DFT results

1. Ti2V2Ir (I4/mmm), (110) surface, 4.3 Å film: DFT-PBEsol surface energy 2.5 J m⁻²
2. wolframite-type FeVO4(001) slab (P2/c, No. 13), 7.1 Å film: DFT-r2SCAN (remark: not the ground state; doubtful: it includes the strain energy of another functional's geometry) surface energy 1.2 J m⁻²
3. MgTi2C(10-10) slab (P63/mmc, No. 194), 13.3 Å film: PET-OMAD-S (machine-learned potential) surface energy 2.1 J m⁻²
4. Zr4NbN4(100) slab (I4/m, No. 87), 14.1 Å film: HSEsol (remark: doubtful: it includes the strain energy of another functional's geometry) surface energy 2.4 J m⁻²
5. Ni3Al (Pmmn), (100) surface, 6.1 Å film: WC (remark: doubtful: it includes the strain energy of another functional's geometry) surface energy 2.1 J m⁻²
6. TaSn2 (P6422), (0001) surface, 7.4 Å film: r2SCAN-L (remark: doubtful: it includes the strain energy of another functional's geometry) surface energy 1.2 J m⁻²
7. Y2Pt2In(100) slab (P4/mbm, No. 127), 3.8 Å film: SCAN+rVV10 (remark: doubtful: it includes the strain energy of another functional's geometry) surface energy 1.6 J m⁻²
8. NiAs-type BaO (P63/mmc), (11-20) surface, 7.5 Å film: MACE-MPA-0 (machine-learned potential) surface energy 0.5 J m⁻²